{"formula": "HfWO₅", "sg": "Pmn2₁, no. 31", "case": "-0.5% [100] uniaxial strain", "xc": "DFT-PBEsol", "calculated bandgap energy [eV]": 0.85}
{"formula": "GaVO4", "sg": "Cmmm", "xc": "GW (G₀W₀@PBE)", "calculated bandgap energy [eV]": 1.52}
{"formula": "rock-salt KF", "case": "external pressure of 8 GPa", "expt.": "KF (rock-salt, Fm-3m) at ambient pressure: band gap 11.0 eV (approximate)", "xc": "B3LYP", "calculated bandgap energy [eV]": 9.44}
{"formula": "rock-salt NaI", "expt.": "band gap 5.8 eV", "xc": "DFT (r2SCAN)", "calculated bandgap energy [eV]": 4.54}
{"formula": "CsO3Cl", "sg": "R3m", "xc": "PBE0@PBE", "calculated bandgap energy [eV]": 7.86}
{"formula": "HgMg2SeTe2", "sg": "P3m1", "case": "+2.4% biaxial strain in the (0001) plane, other dimensions held", "xc": "GW (G₀W₀@PBE)", "calculated bandgap energy [eV]": 0.78}
{"formula": "Li₂ClF", "sg": "P4/mmm, no. 123", "xc": "r2SCAN+rVV10", "calculated bandgap energy [eV]": 7.21}
{"formula": "2H-CuScO₂", "sg": "P6₃/mmc, no. 194", "case": "-2% isotropic strain within the (0001) plane", "expt.": "unstrained CuScO2 (phase not stated): optical gap 3.3 eV", "xc": "DFT-PBE", "calculated bandgap energy [eV]": 2.32}
{"formula": "CoNi₃GeSi₃", "sg": "Pm, no. 6", "case": "+3% (010) biaxial strain, out-of-plane dimension fixed", "xc": "DFT (LDA)", "calculated bandgap energy [eV]": 0.00}
{"formula": "Ga3Al3NP5", "sg": "Cm", "xc": "PBE0@PBE", "calculated bandgap energy [eV]": 1.41}
{"formula": "SnGe", "sg": "P3m1, no. 156", "xc": "MS2", "calculated bandgap energy [eV]": 0.00}
{"formula": "HfTaSi", "sg": "Ima2, no. 46", "case": "in the HfWSi lattice", "xc": "LAK", "calculated bandgap energy [eV]": 0.00}
{"formula": "SnSe2", "sg": "Ibam", "expt.": "SnSe2 (P-3m1): band gap 1.05 eV (approximate value)", "xc": "HSE06@PBE", "calculated bandgap energy [eV]": 2.12}
{"formula": "ScAlGa₆O₁₂", "sg": "P1, no. 1", "case": "+1.5% (001) biaxial strain, out-of-plane dimension fixed", "xc": "hybrid DFT (HSE06)", "calculated bandgap energy [eV]": 4.01}
{"formula": "In₂GaP₃", "sg": "P3m1, no. 156", "xc": "hybrid DFT (HSE06)", "calculated bandgap energy [eV]": 1.06}
{"formula": "Zr₂SiPb", "sg": "Pmn2₁, no. 31", "case": "in the Zr₂SiGe lattice", "xc": "DFT (LDA)", "calculated bandgap energy [eV]": 0.00}